Crystal, Space group, Case, Method, Remark, Result
trigonal RbSe, No. 157, "cesium-on-rubidium substitution (Cs_Rb) (site 1 of 2), 1/18 substitution", PBE0, -, theoretical maximum gap around the Fermi energy 2.687 eV; theoretical E_LUMO − E_HOMO 2.687 eV
monoclinic Au5Ni (100) surface, No. 12, d_slab = 4.4 Å, r²SCAN, doubtful: the cell's symmetry or starting geometry may have kept it from a lower structure, surface formation energy 1.17 J m⁻²
K2SrThS4, P2/m, "neutral K vacancy (site 1 of 2), 48-atom cell", B3PW91, -, theoretical maximum gap around the Fermi energy 3.202 eV; net spin magnetic moment per cell 1 μ_B; largest atomic spin magnetic moment 0.082 μ_B
D88 Ti5Si3, -, "antimony-on-silicon substitution (Sb_Si), 1/18 substitution", HSE06, -, electronic density of states near the Fermi level (within about 0.4 eV) 0.425 states/eV per atom